Calculated properties

[HSE06 on r2SCAN geometries] initially clean asymmetric-dimer Si(100)-p(2×2) with F added to a coverage of 16.9 × 10¹⁴ atoms/cm², recoil ejection of SiF3 from the surface, kick along the outward normal to the group SiF3 as a whole, which has 1 Si-Si bond to the surface and whose Si lies 0.67 Å below the highest atom, 1.18 nm² cell at 0 K (remark: the same calculation in r2SCAN missed its lab check on differences between elements' cohesive energies): frozen-atom removal energy (to take neutral SiF3 far away with every atom frozen) = 2.70 eV
[transition-state theory on r2SCAN+rVV10] amorphous SiO2 with 4.1 OH per nm², MoCl5 adsorbed, 1.45 nm² cell, gas at 10 Pa (remark: not checked against measurements; one patch of a glass that a learned potential made; the slab has a lower form): log10 of the equilibrium fractional coverage by the intact molecule, ignoring reactions (250 °C) = -4.2
[r2SCAN ΔSCF on r2SCAN+rVV10 geometries] β-Si3N4(0001) with 6.0 NH2 and 6.0 NH per nm², N atom (in AlCl2H5HfN3; bonded to 2 H and Hf) of the adsorbed product of the step Hf-N-H* + AlCl3 → Hf-N-AlCl2* + HCl (earlier: HfCl4 binds at N-H and loses Cl as HCl, then NH3 replaces the grafted group's Cl with NH2, releasing HCl (three times)), coverage 0.67 per nm² (remark: its lab check passed, but had no case like this; the product may have lower forms): core-level N 1s binding energy (from the vacuum level of the adsorbate-free surface, calibrated to one measured line) = 400.75 eV, core-level N 1s binding-energy shift (relative to the substrate's own line) = 0.33 eV, initial-state part of the N 1s shift (relative to the substrate's own line) = -0.42 eV, final-state (screening) part of the N 1s shift (relative to the substrate's own line) = 0.75 eV
[rev-vdW-DF2//r2SCAN+rVV10] bare molybdenum(110), reaction [C4H4N]* + MoCl5 → Cl* + [C4H4N]MoCl4* at a full inhibitor layer of pyrrole (bound by pyrrole → C4H4N* + ½ H2; 4.6 per nm²), 1.54 nm² cell (remark: not checked against measurements; an unconfirmed saddle; the adsorbed precursor is ionized, so this holds only at about one per cell): activation barrier (from the adsorbed state) = 1.47 eV
[TASK] an N vacancy near the interface of SiO2 on GaN(1-100), 1.8 Å into the GaN from interface 2, at a site bonded to 4 Ga (remark: one site in one model; one charge is only metastable; not converged with the cell's size; the same calculation in HSE06 missed its lab check): transition level above valence band of GaN (-1/-2) = 4.52 eV, transition level above valence band of GaN (-2/-3) = 4.13 eV
[ωB97M-V//ωB97X-D3(BJ)] gas-phase dissociation AsH(NHMe)2 → As(NHMe)2 + H (remark: not checked against measurements): bond dissociation energy at 0 K = 2.92 eV
[PBEsol + transition-state theory with r2SCAN vibrations] the Ru vacancy on hcp Ru(10-12), ideal cut, lowest-energy termination (remark: the same calculation in r2SCAN missed its lab check on pure metals' adatoms): log10 of the defect's own diffusion coefficient in cm²/s at 300 °C (across [010]) = -21.3, log10 of the surface mass-transport diffusivity δD in cm³/s at 100 °C (across [010]) = -51.9, log10 of the surface mass-transport diffusivity δD in cm³/s at 300 °C (across [010]) = -36.6, log10 of the surface mass-transport diffusivity δD in cm³/s at 400 °C (across [010]) = -32.4
[r2SCAN] MoC (space group P-6m2, #187), V_{Mo}× defect, rich limits set by the pure elements or spontaneous vacancies, ignoring other compounds (remark: not checked against measurements): formation energy (Mo-rich) = 5.99 eV, formation energy (C-rich) = 5.56 eV
[a collision-limit estimate on r2SCAN-D4//PBE0-D3(BJ) with Lindemann falloff] gas-phase reaction BH2Br → BH2 + Br (remark: not checked against measurements): log10 of an upper bound on the rate constant in s⁻¹ (300 °C, in 100 Pa of N2) = -27.8
[r2SCAN] V_N near the SiO₂/Si₃N₄ interface, 4.6 Å into the amorphous Si3N4 from interface 1, at a site bonded to 3 Si, Fermi level at the VBM of amorphous Si3N4, against N2 molecules (remark: one site in one model; not checked against measurements): formation energy (charge 0) = 3.66 eV, formation energy (charge -1) = 6.22 eV, formation energy (charge -2) = 9.23 eV
[ωB97M-V//ωB97X-D3(BJ)] dissociative (e,2e) ionization of gas-phase Ga(SiH₃) to Ga⁺ and neutral SiH₃ (remark: not checked against measurements): thermochemical threshold energy at 0 K = 8.18 eV
[rev-vdW-DF2//r2SCAN+rVV10] bare GaAs(110), reaction Hf(NMe2)4 → Hf(NMe2)3* + NMe2* (dissociative adsorption), 1.35 nm² cell (remark: not checked against measurements): adsorption energy before reaction (negative if bound) = -1.46 eV, reaction energy (from the separated reactants to the product) = -0.85 eV, reaction energy (from the separated reactants to the product, at the best site found) = -1.16 eV
[transition-state theory on r2SCAN+rVV10] bare TiN(100) slab, bis(ethylbenzene)molybdenum adsorbed on a full inhibitor layer of 3-hexyne (bound by hexyne → C6H9* + ½ H2; 2.8 per nm²), less one molecule per cell,, 1.78 nm² cell (remark: not checked against measurements; a structure isn't fully relaxed; with estimated vibrations): Arrhenius activation energy of molecular desorption (250 °C) = 0.94 eV, log10 of the prefactor of molecular desorption in s⁻¹ (250 °C) = 18.4, log10 of the rate constant of molecular desorption in s⁻¹ (150 °C) = 7.3, log10 of the rate constant of molecular desorption in s⁻¹ (250 °C) = 9.4, log10 of the rate constant of molecular desorption in s⁻¹ (350 °C) = 10.9
[r2SCAN] WC (space group P-6m2), free-standing 1.21 nm diameter [2-1-10] nanowire, 32 atoms per repeat, as W16C16 (remark: this method missed its lab check on elements' work functions; magnetic here, unlike the bulk, perhaps spuriously): work function = 4.73 eV
[ωB97M-V/SMD//B3LYP-D4] the aqueous cleavage of the Hf-O bond of Hf(OH)3-OY(OH)2(H2O) (a cluster model of doped or mixed HfO2) by acid hydrolysis with H3O⁺, 3 further explicit waters, etchant at 1 mol/L, hydrolysis (remark: this method missed its lab check; includes the metal's uptake of water; the metal may hold too few waters; forms with a further bridge, which can be much lower, were left out): electronic energy of the reactant complex relative to the separated reactants = -224.8 kJ/mol, electronic energy of the transition state relative to the separated reactants (Hf-O breaks and H transfer) = -171.9 kJ/mol
[r2SCAN+rVV10 on r2SCAN geometries] interstitial Bi impurity in hydrogenated silicon carbonitride dielectric (amorphous SiCN:H, [H] = 39 at.%), mean over cells' lowest sites (remark: not checked against measurements; the glass is a bond-switching model; inside a band): transition level above valence band (+3/+2) = -0.44 eV
[HSE06 on r2SCAN geometries] extra antimony atom in porous organosilicate glass (SiCOH) with a 2:3 methyl-to-Si ratio, charge -1, Fermi level at mid-gap, mean over cells' lowest sites (remark: not checked against measurements; the glass is a bond-switching model): solution energy (against a free Sb atom) = 1.62 eV
[HSE06 on r2SCAN geometries] amorphous In-Ga-Zn oxide (In:Ga:Zn = 3:2:1), O atom (bonded to 2 In, 1 Ga and 1 Zn; 2.64 Å from the defect) at interstitial H (charge +1; as a hydroxyl; nearest metals In at 2.4 Å, In at 2.6 Å, Ga at 2.6 Å, Ga at 2.6 Å and Zn at 2.7 Å) (remark: such values missed their lab check; a learned potential made the glass): quadrupole coupling C_Q of ¹⁷O = -3.28 MHz
[rev-vdW-DF2] CH₂CHC* + O* → CHCHC* + OH* step on the (111) surface of Rh (remark: this method missed its lab check): activation barrier from the separately adsorbed reactants = 1.34 eV
[rev-vdW-DF2//r2SCAN+rVV10] (100) surface of Si₀.₅Ge₀.₅ in the 2×1 reconstruction with one Cl at each end of every dimer, etch step (*Ge)(*Si)(*SiCl)GeCl + HCl(g) → (*Ge)(*Si)GeCl2 + *SiHCl (HCl breaking the Ge-Si dimer bond), at the Ge that starts bonded to Cl at 2.16, Si at 2.41, Si at 2.47 and Ge at 2.44 Å, whose 2.47 Å bond breaks, 1.22 nm² cell (remark: r2SCAN+rVV10 missed its lab check on barriers; a lower path may exist; one random arrangement of the alloy): activation barrier (from the adsorbed state) = 1.66 eV, transition-state energy (relative to the separated reactants) = 1.50 eV, reverse barrier = 1.39 eV, overall barrier (largest rise from any state to a later one) = 1.66 eV
[r2SCAN + T-matrix and Boltzmann transport] wurtzite AlN, Siᵢ defect, charge +4, no free-carrier scattering, 1e20 defects/cm³, 300 K, relaxation-time approximation (remark: this method missed its lab check on dopants that give free carriers; the defect's scattering is probably a little low; rough, as an atom is too loosely held to be harmonic): phonon frequency (below which 50% of the heat is carried) = 3.3 THz, phonon mean free path (below which 50% of the heat is carried) = 360 nm
[HSE06] rutile GeO₂ (space group P4₂/mnm, #136), (V_{O}–V_{Ge}) defect complex, charge -1, spin 1/2, about Cs symmetry, nucleus: Ge with 6 O at 1.75 to 1.99 Å, 4.3 Å from the atom with the most spin: quadrupole coupling eQVzz/h of ⁷³Ge = 25.4 MHz, field-gradient asymmetry η = 0.79, net spin on the atom (in its Voronoi cell) = -0.001 electrons
[r2SCAN+rVV10 with HSE06 band edges] alpha-GeTe (space group R3m, #160), Au_{Ge} defect, with the pure elements as reservoirs (remark: not checked against measurements): formation energy with Fermi level in mid gap = 0.06 eV, most stable charge with Fermi level in mid gap = -1 e
[r2SCAN+rVV10] Y-doped monoclinic HfO₂ (P21/c) with Y on 18.8% of cation sites and charge-compensating vacancies on 4.69% of O sites, stress-free, one quasi-random Hf26Y6O61 cell: density = 9.043 g/cm³, effective polar phonon frequency = 335 cm-1